Computed values

## Si3As2O9 in I-43m
r²SCAN+rVV10 results
D<sub>calc</sub>: 3.52 g cm⁻³
cohesive energy per atom: 5.72 eV per atom

## vacancy-ordered double perovskite rubidium hexabromopalladate(IV)
r²SCAN+rVV10 results
pressure coefficient of the mean refractive index: 107.65 10⁻³ per GPa
max. stress optical coefficient (SOC): 91.9 per TPa
maximum acousto-optic figure of merit M<sub>2</sub> for longitudinal waves: 508.8 10⁻¹⁵ s³/kg
maximum Brillouin figure of merit n⁷p²/(ρv): 2367.9 10⁻⁹ m² s/kg

## magnesium imide (MgNH) in P4/nmm, no. 129
r²SCAN, averaged at 300 K results
average hole effective mass: 1.83 m_0

## Y<sub>3</sub>InSb<sub>4</sub>O<sub>16</sub> in P2, no. 3
HSE06 results
magnetization M: 0.00 μ_B/atom

## Sb2Te3 in C2/m
rev-vdW-DF2 results
computed smallest direct gap: 0.36 eV

## lead niobate (PbNb<sub>2</sub>O<sub>6</sub>) in C2/c, no. 15
HSE06 results
computed VBM–CBM gap: 3.97 eV

## W<sub>2</sub>NiB<sub>2</sub> in Immm, no. 71
r²SCAN, from the Fermi surface results
mean free-carrier plasma frequency ω<sub>pl</sub>: 3.41 eV

## LiNbMoO<sub>6</sub> in P2<sub>1</sub>, no. 4
r²SCANh results
computed smallest direct gap: 3.52 eV
D<sub>calc</sub>: 4.63 g cm⁻³

## CaTaN2 in P63/mmc
r²SCAN+rVV10, from the optical spectrum results
ħω_p (Drude): 3.01 eV

## In<sub>2</sub>Ga<sub>4</sub>O<sub>9</sub> in P6<sub>3</sub>/mcm, no. 193
an optimally tuned hybrid with spin-orbit coupling results
computed VBM–CBM gap: 4.18 eV

## orthorhombic Ca2GaAlSi2 in Imm2
anisotropic Eliashberg theory in PBEsol results
superconducting critical temperature T<sub>c</sub> (anisotropic Migdal–Eliashberg): 6.6 K

## Tb<sub>2</sub>Pd<sub>4</sub>AsP<sub>3</sub> in P4mm, no. 99
r2SCAN results
D<sub>calc</sub>: 8.91 g cm⁻³
energy above the lowest-energy combination of other phases: 55 meV/atom
Fermi-level density of states: 0.26 per eV per atom

## TlGeH in P-3m1, no. 164
r²SCAN+rVV10, for the best-conducting or the mean polarisation results
first plasmon energy E<sub>p</sub> (best-conducting or mean polarisation): 11.19 eV

## MgCdIn in Imm2, no. 44
r2SCAN results
volume per atom: 22.7 Å³ per atom

## 2H-CuCoO<sub>2</sub>
r2SCAN results
E<sub>form</sub>: -1.11 eV per atom

## zincblende magnesium sulphide
r²SCAN+rVV10 results
magnetization M: 0.00 μ_B/atom